DFT results

* monoclinic La3Zn8In3 in C2/m, no. 12, Mg on the In site (Mg(In)) (8-fold site), sublattice concentration 1/6: HSE density of states within about 0.4 eV of the Fermi energy 0.409 states/eV per atom
* tetragonal La2Rh4ZnGa3 in P-4m2, no. 115: r2SCAN+rVV10 density of states within about 0.4 eV of the Fermi energy 0.462 states/eV per atom